Simulation summary

crystal & space group & system & method & remark & result \\
\hline
CaxMg1−xO (x = 0.246) & Fm-3m, #225 & random mixed crystal & r2SCAN & - & mean nearest-neighbor Ca–O bond distance 2.28 Å; mean nearest-neighbor Mg–O bond distance 2.16 Å \\
LaHPo & P-6m2, #187 & Po_{i} center & r2SCAN with HSE06 band edges & further charges may be stable & zero-phonon line (ZPL) for electron capture at q = +1 1.15 eV; Franck–Condon relaxation energy on electron trapping by the +1 charge state 0.50 eV; luminescence band maximum for radiative capture of an electron by the defect with charge +1 0.65 eV; full width at half maximum of the emission band at 300 K for electron capture at charge +1 0.38 eV \\
In8As7P & F-43m & Mg on In's site, site 16e at 0.62 0.62 0.62 & HSE06 & - & ε(-/0) − Ev 0.03 eV; Ec − ε(-/0) 0.51 eV \\
RhGeTe3 & R-3, #148 & - & HSE06 & - & calculated 1L band gap 1.07 eV \\
bismuth selenide (BiSe2) & C2/m, #12 & (20-3) face, outermost layer Se, subsurface Se and Se & r2SCAN+rVV10 & - & E_vac − EF 5.89 eV \\
Hf2ZrAl intermetallic & P4/mmm, #123 & (001) face, outermost layer ZrAl, subsurface 2 Hf and, on the other side, outermost layer 2 Hf, subsurface ZrAl & r2SCAN & - & average surface energy 1.90 J/m2; isotropic part of the mean tensile surface stress 1.9 N/m \\
Cu6As4S9 & P1, #1 & H_{i} center, defect formation energy minimized over growth conditions & r2SCAN with HSE06 band edges & - & defect formation energy ΔHD,q (q = +1, EF = EV) 1.15 eV; defect formation energy ΔHD,q (q = -1, EF = EV) 1.90 eV \\
ZrNBr & R-3m, #166 & self-trapped hole (STH) & r2SCAN+rVV10 & no self-trapped carrier was found & trapping energy 0.00 eV \\
MgBeSn2P4 & I-4 & Pr on Mg's site, in the growth that favours it most & r2SCAN with HSE06 band edges & - & defect formation energy ΔHD,q (q = +1, EF = EV) 1.35 eV; defect formation energy ΔHD,q (q = 0, EF = EV) 3.08 eV; defect formation energy ΔHD,q (q = -1, EF = EV) 4.53 eV \\
β-Ga2Se3 & Cc & Ga vacancy, site 4a at 0 0.09 0 & HSE06 & further charges may be stable & ε(-/+) − Ev 0.45 eV; Ec − ε(-/+) 1.66 eV; ε(2-/-) − Ev 1.75 eV; Ec − ε(2-/-) 0.36 eV; ε(3-/2-) − Ev 1.82 eV; Ec − ε(3-/2-) 0.28 eV \\
beta-FeSO4(100) slab & - & outermost layer half a plane of Fe, subsurface 3 O & r2SCAN+U & - & surface energy per unit area 0.81 J/m2 \\
Gd2Ti1.5Ru0.5O7 & Fd-3m, #227 & random mixed crystal & r2SCAN & - & heat of formation -3.28 eV atom⁻¹ \\
Sr2V3O8 & C2/m & (100) surface, ending in Sr over 4 O, from the bulk band edges & r2SCAN+U & The ionisation energy lies outside the usual range, so it may be wrong & CBM depth below vacuum 0.52 eV \\
SrPdCuAl intermetallic & R3m, #160 & (10-14) face, outermost layer half a plane of Cu, subsurface Pd & r2SCAN & - & E_vac − EF 3.59 eV \\
molybdenum oxide (MoO3) & P63/m, #176 & v_{O} center, Wyckoff site 6h, x = 0.01, y = 0.28, z = 0.25, in equilibrium with the competing phases the compound would decompose into & r2SCAN with HSE06 band edges & further charges may be stable & formation energy ΔEf with the Fermi level at the center of the bandgap 1.51 eV \\
aluminum titanium niobium oxide (AlTiNbO6) & P42nm, #102 & (100) face, outermost layer 3 O, subsurface AlTiNb, from the bulk band edges & HSE06 & - & IP 8.64 eV \\
CoAs2 & P21/c & (001) surface, ending in As over As and Co, from the bulk band edges & r2SCAN & - & IP 5.03 eV \\
Al2Si2O7(110) slab & C2/c, #15 & outermost layer O (out of SiO), subsurface Si (out of SiO) and O & r2SCAN & - & vertical relaxation of surface oxygen (negative towards the centre of the slab) -0.09 Å \\
Th6Mg23 intermetallic & Fm-3m, #225 & (110) face, outermost layer 2 Th, subsurface Th2Mg11 and, on the other side, outermost layer 2 Mg, subsurface 2 Mg & r2SCAN & - & average surface energy 0.98 J/m2; isotropic part of the mean tensile surface stress 0.3 N/m \\
La3BO3N2 & Pnma, #62 & N_{B} center, defect formation energy minimized over growth conditions & r2SCAN with HSE06 band edges & further charges may be stable & formation energy ΔEf with the Fermi level at the center of the bandgap 4.12 eV \\
Gd2Ti4O11 & C2/c & (100) surface, ending in O over Gd & r2SCAN & - & vertical relaxation of surface oxygen (negative towards the centre of the slab) 0.12 Å \\
Zr2As2TeSe(010) slab & Imm2, #44 & outermost layer As, subsurface Zr2TeSe & r2SCAN & - & E_vac − EF 5.11 eV \\
α-V2O5 & - & C_{O} center, Wyckoff site 2a, x = 0.25, y = 0.25, z = 0.01 & DD-RSH-CAM & further charges may be stable & ε(3+/4+) − Ev 1.37 eV; Ec − ε(3+/4+) 3.11 eV; ε(+/3+) − Ev 3.81 eV; Ec − ε(+/3+) 0.67 eV \\
normal spinel Mg2TiO4 & - & v_{O} center & r2SCAN with HSE06 band edges & - & ε(+/2+) − Ev 2.43 eV; Ec − ε(+/2+) 3.87 eV; ε(0/+) − Ev 4.22 eV; Ec − ε(0/+) 2.08 eV \\
SrTe2F10 & C2/c, #15 & La_{Sr} center & DD-RSH-CAM & - & ε(-/+) − Ev 6.10 eV; Ec − ε(-/+) 2.96 eV \\
magnesium cadmium zinc telluride (MgCdZn2Te4) & I-42m, #121 & Cd_{Zn} center, defect formation energy minimized over growth conditions & r2SCAN+rVV10 with HSE06 band edges & - & formation energy ΔEf with the Fermi level at the center of the bandgap -0.03 eV \\
LaCo3Ga2 intermetallic & P6/mmm, #191 & (10-10) face, outermost layer half a plane of Co, subsurface 2 Ga & r2SCAN & - & E_vac − EF 3.87 eV \\
CdxGe1−xSe (x = 0.864) & P63mc, #186 & random mixed crystal & r2SCAN+rVV10 & - & mean nearest-neighbor Cd–Se bond distance 2.65 Å; mean nearest-neighbor Ge–Se bond distance 2.69 Å \\
titanium molybdenum nitride (Ti5MoN6) & C2/m, #12 & - & r2SCAN & - & Ti–N nearest-neighbor distance 2.07 Å; Mo–N nearest-neighbor distance 2.17 Å \\
dolomite-type MgSn(BO3)2 & - & Si_{B} center & HSE06 & - & ε(0/+) − Ev 4.53 eV; Ec − ε(0/+) 1.31 eV; ε(-/0) − Ev 5.46 eV; Ec − ε(-/0) 0.38 eV \\
erbium iridium silicide (ErIrSi) & Pnma, #62 & (100) face, outermost layer half a plane of Er, subsurface Ir & r2SCAN & - & E_vac − EF 2.59 eV \\
rutile TiO2 & - & Ce_{Ti} center, defect formation energy minimized over growth conditions & r2SCAN with HSE06 band edges & further charges may be stable & formation energy ΔEf with the Fermi level at the center of the bandgap 1.83 eV \\